Computed values

Si, niobium interstitial, charge +1, spin 1, about C3v symmetry, nucleus: Si with 4 Si at 2.35 to 2.36 Å, 5.95 Å from the atom with the most spin, mean of 6 alike | HSE06 (remark: sensitive to the k-mesh) | net spin on the atom (in its Voronoi cell): 0.007 electrons | net s spin on the atom (in its PAW sphere): 0.001 electrons | net p spin on the atom (in its PAW sphere): 0.003 electrons
4H-SiC, carbon-oxygen pair (Cᵢ–Oᵢ), 4H polytype, charge +1, spin 1/2, about Cs symmetry, nucleus: Si with 4 C at 1.86 to 1.88 Å, 2.76 Å from the atom with the most spin, mean of 2 alike | r²SCAN on HSE06 geometries | net spin on the atom (in its Voronoi cell): 0.038 electrons